The (10-10) surface of YF3 (P-3m1) (10.2 Å film) was studied in DFT (PBEsol), where its average nearest-neighbor distance ⟨d_NN⟩ equals 2.222 Å, its slab thickness between the outermost nuclei equals 9.030 Å and its smallest interatomic separation equals 2.163 Å.
The (0001) surface of W3Mo (R-3m) (5.5 Å film) was studied in DFT (PBE), where its average nearest-neighbor distance ⟨d_NN⟩ equals 2.555 Å, its slab thickness between the outermost nuclei equals 3.978 Å and its smallest interatomic separation equals 2.530 Å.
Within DFT (PBEsol), a film with its surfaces parallel to the (100) planes of TiSi (thickness ~11 Å, Zr replacing the outermost Ti atoms) is found to have an average nearest-neighbor distance ⟨d_NN⟩ of 2.647 Å, a separation of the outermost nuclei along the surface normal of 9.433 Å and a nearest-neighbor distance between a substituted site and the rest of the film of 2.734 Å.
the AlIn2Sb3(100) surface (No. 119) (9.1 Å slab) was studied in r2SCAN meta-GGA, where its average nearest-neighbor distance ⟨d_NN⟩ equals 2.751 Å, its slab thickness between the outermost nuclei equals 7.470 Å and its smallest interatomic separation equals 2.653 Å.